Calculated properties

compound & symmetry & case & theory & result \\
\hline
rock-salt ZrN & - & biaxially strained by +2% in the (001) plane, cell otherwise fixed & PET-MAD-S 1.6 (machine-learned potential) & lowest optical phonon at the zone centre (negative if imaginary) 423.7 cm⁻¹ \\
GeSi₃O₈ & No. 5 & under 16 GPa pressure & DFT (LDA) & lowest optical phonon at the zone centre (negative if imaginary) 85.55 cm⁻¹ \\
AlWN₂ & No. 164 & - & DFT (PBEsol) & lowest optical phonon at the zone centre (negative if imaginary) 216.2 cm⁻¹ \\
SnGe₂Te₃ & No. 139 & - & SevenNet-0 (machine-learned potential) & lowest optical phonon at the zone centre (negative if imaginary) -82.06 cm⁻¹ \\
LuScO₂Br₂ & No. 99 & under biaxial strain of -3.6% in the (001) plane & PBE+D3(BJ) & lowest optical phonon at the zone centre (negative if imaginary) 58.49 cm⁻¹; mean electronic relative permittivity 4.555; long-wavelength refractive index (mean over directions) 2.134; birefringence (extraordinary less ordinary index) -0.205 \\
Ba2NiB6O12 & R-3 & - & PET-OMat-S (machine-learned potential) & lowest optical phonon at the zone centre (negative if imaginary) 98.79 cm⁻¹ \\
C15 ScFe₂ & - & - & DFT (PBEsol) & lowest optical phonon at the zone centre (negative if imaginary) 195.7 cm⁻¹ \\
Cs2FeCl4 & I4/mmm & - & SevenNet-l3i5 (machine-learned potential) & lowest optical phonon at the zone centre (negative if imaginary) -85.78 cm⁻¹ \\
zinc-blende AlP & No. 216 & under biaxial strain of -1.2% in the (110) plane & SevenNet-l3i5+D3(BJ) (machine-learned potential) & lowest optical phonon at the zone centre (negative if imaginary) 415.4 cm⁻¹ \\
NaCl-type CdS & - & under biaxial strain of +4.5% in the (001) plane & WC & lowest optical phonon at the zone centre (negative if imaginary) -29.69 cm⁻¹ \\
CdZn₂Te₃ & No. 119 & [001]–[110] shear strain: +3% & DFT (PBEsol) & lowest optical phonon at the zone centre (negative if imaginary) 38.28 cm⁻¹ \\
Ti₂P₄S & No. 187 & - & PET-OMAD-S (machine-learned potential) & lowest optical phonon at the zone centre (negative if imaginary) -224.9 cm⁻¹ \\